Within DFT (r2SCAN), rhombohedral Co$_2$Al$_5$ (R$\bar{3}$m) (ferromagnetic order) is found to have a net magnetic moment μ of 0.24 μB per atom.
Within MVS, tetragonal RuCoCuAl (P4mm) is found to have a net magnetic moment μ of 0.55 μB per atom.